Within HSE06 ΔSCF on r2SCAN+rVV10 geometries, a Ga atom (bonded to 3 Cl, and to O of the surface) of intact adsorbed GaCl3 on OH-terminated amorphous HfO2 (6.7 OH nm⁻²) (adsorbate coverage of 0.84 per nm²) (remark: its lab check passed, but had no case like this; one small patch, and a learned potential made the glass; its calibration, in a metal, may not carry over; a bond of the surface opens) is found to have a Ga 2p3/2 binding energy (referenced to the vacuum level of the adsorbate-free surface, calibrated to one measured line) of 1123.24 eV.